Simulation summary

When a shorted FeCAP made of (001)-oriented Pca21 Hf0.5Zr0.5O2 and W(110) electrodes (N = 8 cation planes, ordered solid solution, bcc W coherently strained to the film, abrupt single-domain slab, P measured from cubic Fm-3m fluorite, one monolayer of Pt in place of the top electrode's first plane, polarized away from the top interface) is calculated with r2SCAN+rVV10 (remark: not checked against measurements; an electrode reconstructed), the shift of the electron Schottky barrier at the upper interface relative to the unmodified interface is 0.70 eV.